1. Cl₂OSSr₂ [C2, monoclinic]: HSE12s electron effective mass 0.80 electron masses
2. Cd₂Mg₃S₆Zn [P3m1, trigonal]: PBEsol electron effective mass 0.20 electron masses